Simulation summary

According to ωB97X-D3(BJ), gaseous Ir(NH2)⁻ (doublet, anion of: amidoiridium) has a Ir-N distance of 1.959 Å.
At the ωB97X-D3(BJ) level, gaseous Ir(NH2)⁺ (quartet, cation of: amidoiridium) shows a Ir-N distance of 1.858 Å.
At the ωB97X-D3(BJ) level, the gas-phase protolysis IrF6 + HN(CH3)2 → Ir(N(CH3)2)F5 + HF (remark: spin-contaminated) shows a Ir-N distance (new bond in the first product) of 1.94 Å, a Ir-N Mayer bond order (new bond in the first product) of 0.92 and a Hirshfeld charge on the Ir in the first product of 0.67 e.
At the ωB97X-D3(BJ) level, gaseous Ir(NH2)2 (name: diamidoiridium) shows a Ir-N distance (center to ligand) of 1.877 Å and a N-Ir-N angle of 164 degrees.
At the PBE0-D3(BJ) level, gaseous Ir(nacnac)3 (nacnac: N,N'-dimethyl-2,4-pentanediiminato) shows a Ir-N distance (centre to ligand) of 2.062 Å, an intrinsic atomic orbital charge on the central Ir of 1.03 e and a Bader charge on the central Ir of 1.35 e.
At the ωB97X-D3(BJ) level, gaseous Ir(NO)⁻ (doublet, anion of: nitrosyliridium) shows a Ir-N distance of 1.687 Å.
According to ωB97X-D3(BJ), gaseous Ir(NH2)2⁻ (singlet, anion of: diamidoiridium) has a Ir-N distance (center to ligand) of 1.907 Å and a N-Ir-N angle of 180 degrees.
According to ωB97X-D3(BJ), gaseous Ir(Me-amd)(C2H4)⁻ (doublet, anion of: (N,N'-dimethylacetamidinato)(ethylene)iridium) has a Ir-N distance (center to ligand) of 2.200 Å, a Ir-C distance (center to ligand) of 2.049 Å, a C2H4-Ir-N angle of 150 degrees and a N-Ir-N angle of 60 degrees.